Calculated properties

harmonic transition-state theory on rev-vdW-DF2 run on the reaction CH2C(C)CH2* + O* → CH2C(C)CH* + OH* on Ru(10-11) (remark: this method missed its lab check on barriers) finished: log10(kf/s⁻¹) at 200 °C, per site at unit coverages = -2.0, log10(kf/s⁻¹) at 300 °C, per site at unit coverages = 0.7, log10(kf/s⁻¹) at 400 °C, per site at unit coverages = 2.6, base-10 logarithm of the per-site reverse rate constant in s⁻¹ at 300 °C and unit coverages = 4.2
harmonic transition-state theory on RPBE//rev-vdW-DF2 run on *CHCHCHCHCHO → *CHCCHCHCHO + *H over Mo(110) finished: log10 of the forward rate constant in s⁻¹ at 200 °C = 10.9, log10 of the forward rate constant in s⁻¹ at 300 °C = 11.4, log10 of the forward rate constant in s⁻¹ at 400 °C = 11.7, base-10 logarithm of the per-site reverse rate constant in s⁻¹ at 300 °C and unit coverages = 4.2
harmonic transition-state theory on rev-vdW-DF2 run on reaction Sc(MeCp)2* + H* → Sc(MeCp)* + MeCpH* on Al/Sc-terminated Al3Sc(111), MeCpH: 1-methylcyclopentadiene (remark: this method missed its lab check on barriers; the surface itself rearranges; only an estimate, as no saddle converged) finished: log10(kf/s⁻¹) at 200 °C, per site at unit coverages = -3.9, log10(kf/s⁻¹) at 300 °C, per site at unit coverages = -1.1, log10(kf/s⁻¹) at 400 °C, per site at unit coverages = 0.9, base-10 logarithm of the per-site reverse rate constant in s⁻¹ at 300 °C and unit coverages = 5.7
harmonic transition-state theory on r2SCAN+rVV10//rev-vdW-DF2 run on formation of CH3CCH* and an adsorbed hydrogen atom from CH3CCH2* on silicon-terminated C49-type TiSi2(021) (Miller indices for a < c < b) (remark: the same calculation in rev-vdW-DF2 missed its lab check on barriers) finished: log10 of the forward rate constant in s⁻¹ at 200 °C = 8.5, log10 of the forward rate constant in s⁻¹ at 300 °C = 9.3, log10 of the forward rate constant in s⁻¹ at 400 °C = 9.8, base-10 logarithm of the per-site reverse rate constant in s⁻¹ at 300 °C and unit coverages = 7.3
harmonic transition-state theory on rev-vdW-DF2 run on reaction Cu(P(CH3)3)(Cp)* + H* → Cu(P(CH3)3)* + CpH* on Al-terminated θ-CuAl2(001) (remark: this method missed its lab check on barriers; only an estimate, as no saddle converged) finished: log10(kf/s⁻¹) at 200 °C, per site at unit coverages = 9.2, log10(kf/s⁻¹) at 300 °C, per site at unit coverages = 9.6, log10(kf/s⁻¹) at 400 °C, per site at unit coverages = 9.9, base-10 logarithm of the per-site reverse rate constant in s⁻¹ at 300 °C and unit coverages = 0.6
harmonic transition-state theory on rev-vdW-DF2 run on the reaction CH2COH* → CH2CO* + H* on Ir(111) (remark: this method missed its lab check on barriers) finished: log10 of the forward rate constant in s⁻¹ at 200 °C = 8.3, log10 of the forward rate constant in s⁻¹ at 300 °C = 9.1, log10 of the forward rate constant in s⁻¹ at 400 °C = 9.7, base-10 logarithm of the per-site reverse rate constant in s⁻¹ at 300 °C and unit coverages = 7.8
harmonic transition-state theory on rev-vdW-DF2 run on CCCCC* formation from the C5* ring on Rh(111), ring-C5: a ring of bare carbon atoms (remark: this method missed its lab check on barriers) finished: log10 of the forward rate constant in s⁻¹ at 200 °C = 10.4, log10 of the forward rate constant in s⁻¹ at 300 °C = 10.9, log10 of the forward rate constant in s⁻¹ at 400 °C = 11.3, log10 of the reverse rate constant in s⁻¹ at 300 °C = -4.8
harmonic transition-state theory on rev-vdW-DF2 run on dissociation of adsorbed CH3C(O)CC(CH3)O into adsorbed CH3CCC(CH3)O and O on the Al/Ni-terminated NiAl(110) surface (remark: this method missed its lab check on barriers) finished: log10 of the forward rate constant in s⁻¹ at 200 °C = 6.2, log10 of the forward rate constant in s⁻¹ at 300 °C = 7.3, log10 of the forward rate constant in s⁻¹ at 400 °C = 8.1, base-10 logarithm of the per-site reverse rate constant in s⁻¹ at 300 °C and unit coverages = 4.5
harmonic transition-state theory on rev-vdW-DF2 run on the reaction Ru(CH3NC(CH3)NCH2)* → Ru* + CH3NC(CH3)NCH2* on Ru/Si-terminated CsCl-type RuSi(110) (remark: this method missed its lab check on barriers; the saddle is mainly another motion than the bond's breaking) finished: log10 of the forward rate constant in s⁻¹ at 200 °C = -1.0, log10 of the forward rate constant in s⁻¹ at 300 °C = 1.7, log10 of the forward rate constant in s⁻¹ at 400 °C = 3.5, base-10 logarithm of the per-site reverse rate constant in s⁻¹ at 300 °C and unit coverages = 6.7
harmonic transition-state theory on optB88-vdW//rev-vdW-DF2 run on the reaction SiClI* → SiI* + Cl* on Si-terminated NiSi2(111) (remark: the same calculation in rev-vdW-DF2 missed its lab check on barriers) finished: log10 of the forward rate constant in s⁻¹ at 200 °C = 10.2, log10 of the forward rate constant in s⁻¹ at 300 °C = 10.6, log10 of the forward rate constant in s⁻¹ at 400 °C = 10.9, base-10 logarithm of the per-site reverse rate constant in s⁻¹ at 300 °C and unit coverages = 7.4
harmonic transition-state theory on RPBE//rev-vdW-DF2 run on the reaction H2O* + I* → HI* + OH* on Si-terminated hexagonal MoSi2(10-11) (remark: the surface itself rearranges) finished: log10(kf/s⁻¹) at 200 °C, per site at unit coverages = 5.8, log10(kf/s⁻¹) at 300 °C, per site at unit coverages = 6.9, log10(kf/s⁻¹) at 400 °C, per site at unit coverages = 7.7
harmonic transition-state theory on rev-vdW-DF2 run on *SiCl2CH3 → *SiClCH3 + *Cl over Cu(111) (remark: this method missed its lab check on barriers) finished: log10 of the forward rate constant in s⁻¹ at 200 °C = 10.2, log10 of the forward rate constant in s⁻¹ at 300 °C = 10.6, log10 of the forward rate constant in s⁻¹ at 400 °C = 10.9, base-10 logarithm of the per-site reverse rate constant in s⁻¹ at 300 °C and unit coverages = 10.6